Calculated properties

alpha-Al2O3 (R-3c), Y–Cl complex (Y_Al–Cl_O), +2 charge state, S = 1/2, symmetry close to C1 | DD-PBE0 on HSE06 geometries | net spin on all the Al atoms: -0.02 electrons | net spin on all the Cl atoms: 0.00 electrons | net spin on all the O atoms: 1.01 electrons | net spin on all the Y atoms: 0.01 electrons
wurtzite AlN (P63mc), Ca on Al's site next to Li on Al's site, charge 0, spin 1/2, about C1 symmetry | DD-PBE0 on HSE06 geometries | net spin on all the Al atoms: 0.04 electrons | net spin on all the Ca atoms: 0.01 electrons | net spin on all the Li atoms: 0.05 electrons | net spin on all the N atoms: 0.90 electrons